First-principles data

According to PBE+D3(BJ), ordered In0.25Ga0.75Te [P3m1, #156] (in the unit cell of InGa3Se4) has a min. optical phonon freq. at Γ (imag. as negative) of 28.91 cm-1.
At the DFT-PBE level, ordered AlAs0.5Sb0.5 [R3m, #160] (-0.8% isotropic strain within the (0001) plane) shows a min. optical phonon freq. at Γ (imag. as negative) of 59.35 cm-1.